Simulation summary

According to a model fitted to full electron-phonon transport (PBEsol, on bands fitted to HSE06's, with spin-orbit coupling), ReAlGe in P4/nmm (carriers: holes) has an optimised power factor S²σ for hole doping (directional mean, model calibrated on full matrix elements) of 17 μW/(cm K²). According to linear response in r2SCAN, Sc2Pt3Al5 in Cmc2_1 has an electron-phonon coupling constant λ (r2SCAN) of 0.43. According to r2SCAN+U, NiNb2O6 in Pbcn has an enthalpy of formation of -2.6 eV atom⁻¹. At the DFT-r2SCAN level, LiTi3N2 in P63/mmc shows an enthalpy of formation of -1.2 eV atom⁻¹. At the DFT-r2SCAN level, ScTl in P4/mmm shows a volume per atom of 23 Å3/atom. According to DFT-r2SCAN, a (301)-oriented Ti2WB2 surface in P4/mbm has an E_surf of 3.3 J/m2. According to DFT-r2SCAN, Mg2SiO4 in Cmc2_1 has a bulk elastic modulus of 190 GPa. Measurements on Mg2SiO4 (olivine, Pnma) find a bulk modulus of 129 GPa (298 K). According to r2SCAN+rVV10, with independent particles, Y5Hg2Te2 in Cmce has an imaginary refractive index k of the film at 193 nm of 1.92 and a Re(ñ) of the film at 193 nm of 1.65. According to r2SCAN+rVV10, Ga3SiCN3 in P3m1 has a net magnetization of 0.0 Bohr magnetons per atom. According to DFT-HSE06, SrCa(CO3)2 in Pmc21 has a computed band gap Eg of 6.8 eV. At the DFT-r2SCAN level, a (101)-oriented ZrIn surface in P4/mmm shows a WF of 4.2 eV. According to DFT-r2SCAN, Pb3Ti2O7 in I4/mmm has a net magnetization of 0.0 Bohr magnetons per atom. At the Boltzmann equation in r2SCAN, with Zr's mass set to 178.5 level, Dy2ZrS5 in Pnma (temperature: 300, mass of: Zr, mass: 178.5) shows a relative coherence contribution to the lattice thermal conductivity at 300 K (BTE, r2SCAN, one element's mass changed) of 8.57 %, a relative weight of four-phonon processes in the scattering of heat-conducting phonons at 300 K after changing the mass of one atomic species (r2SCAN Boltzmann transport) of 3.4 %, a phonon MFP at 50% κL accumulation at 300 K from the r2SCAN BTE with the atomic mass of one element modified of 42.9 nm, an a-axis lattice thermal conductivity κ_lat at 300 K with mass substitution on one element (r2SCAN, phonon BTE) of 2.53 W/(m K), a b-axis lattice thermal conductivity at 300 K (BTE, r2SCAN) with the atomic mass of one element changed of 3.39 W/(m K) and a κL along c at 300 K (r2SCAN BTE, mass of one atomic species changed) of 3.37 W/(m K). According to DFT-r2SCAN, In2SnTe in I-42d has a r2SCAN λep at a hole doping of 0.1 h⁺/atom of 0.77, a r2SCAN ωln for hole doping of 0.1 per atom of 5.5 meV, an anisotropic Tc at a doping of 0.1 holes per atom (r2SCAN) of 2.4 K and a superconducting Tc at 0.1 holes/atom (r2SCAN) of 2.4 K. According to DFT-r2SCAN, La3Ni4As4 in Immm has an enthalpy of formation of -1.0 eV atom⁻¹. According to r2SCAN+rVV10, Tm10In3Sb3 in P-62m (anion: Sb) has a reaction energy for hydrolysis to SbH3 of -1.36 eV per H₂O. According to r2SCAN+rVV10, NbNi8 in I4/mmm has a volume per atom of 11 Å3/atom. At the r2SCAN+rVV10 level, ZnAl2GeN4 in I-42m shows a bulk elastic modulus of 203 GPa. According to HSE06+D3, ordered Hg0.8Zn0.2Te in R3m (remark: without spin-orbit coupling) has a computed band gap Eg of 0.3 eV. According to DFT-r2SCAN, PuNi4 in C2/m has a net magnetization of 0.7 Bohr magnetons per atom. At the DFT-PBEsol level, LaRuSi3 in I4mm shows a net magnetization of 0.0 Bohr magnetons per atom. According to DFT-HSE06, defect chalcopyrite CdGa2S4 in I-4 has a computed band gap Eg of 3.3 eV. In experiments on it, the band gap is 3.44 eV (defect chalcopyrite, 298 K). According to DFT-HSE06, Bi2OSe2 in C2/m has a computed min. direct gap of 1.48 eV. According to DFT-r2SCAN, a (30-31)-oriented WC-type VN surface in P-6m2 has an E_surf of 3.3 J/m2. According to DFT-r2SCAN, a (13-1)-oriented V5C2 surface in C2/m has an E_surf of 3.0 J/m2. At the DFT-r2SCAN level, La8Nb7VO32 in P2 shows an electronic dielectric permittivity εel (r2SCAN meta-GGA) of 4.45. According to phonons alone in PBEsol, with the spins held in order, at 300 K, orthorhombic Fe3B in Pnma has an electronic mean free path ℓ (300 K, phonon scattering only) of 2.2 nm and a resistivity due to electron-phonon scattering at 300 K of 97.70 μΩ-cm. According to DFT (r2SCAN+U), AgNi2TeO6 in P1 (start: r²SCAN+U) has a band gap of the r2SCAN+U starting point for G0W0 of 0.24 eV. According to r2SCANh, CaLaMgTaO6 in Pc has a computed min. direct gap of 5.69 eV, a computed band gap including spin-orbit coupling of 5.62 eV, a ρ of 6.50 g/cm³ and an energy relative to competing phases of -23 meV/atom. According to DFT-r2SCAN, K2GeSi6O15 in P-1 (temperature: 300) has a lattice thermal conductivity along the most conductive direction at 300 K (BTE, r2SCAN) of 2.56 W/(m K), a Tr(κL)/3 of the isotopically pure material at 300 K (BTE, r2SCAN functional) of 2.21 W/(m K), a relative weight of four-phonon processes in the scattering of heat-conducting phonons at 300 K (r2SCAN Boltzmann transport) of 17.0 %, a mean free path above which phonons carry half of the heat at 300 K (Boltzmann transport, r²SCAN) of 2.5 nm, a r2SCAN-BTE κl ∥ a at 300 K of 2.51 W/(m K) and a r2SCAN lattice thermal conductivity κL in the b direction at 300 K from the phonon Boltzmann equation of 2.06 W/(m K). At the DFT-r2SCAN level, a (010)-oriented ScAgAl2 surface in Pnma shows an E_surf of 1.3 J/m2. At the DFT-r2SCAN level, a (103)-oriented Nb2Pd surface in I4/mmm shows a WF of 4.2 eV.